Task: estimate the DFT-PBEsol result for the band of the O-H stretch of weakly hydrogen-bonded OH bonded to Si (the lower in wavenumber of 2 such; one mode per cell) at the reacting site before the step Al-O-H* + HfCl4 → Al-O-HfCl3* + HCl (earlier: AlMe3 monomer binds at O-H and loses Me as CH4, then H2O replaces the grafted group's Me with OH, releasing CH4 (twice)) on hydroxylated (101) face of α-cristobalite SiO2 with 4.9 OH nm⁻² present as single silanols (cell covering 1.6 square nanometres) (remark: not checked against measurements).
Answer: IR intensity per cell with the field normal to the surface 13 km/mol

Q: What does rev-vdW-DF2 give for the band of the Si-Cl stretch of Cl bonded to Si (2 modes per cell) at the reacting site after the step SiH2Cl2(g) → SiH2Cl* + Cl* (at the two atoms of one dimer (bare Si and bare Si)) on otherwise H-covered Si(001)-2×1 (2.4 nm² cell) (remark: not checked against measurements; the product may have lower forms)?
A: The IR intensity per cell with the field normal to the surface is 32 km/mol.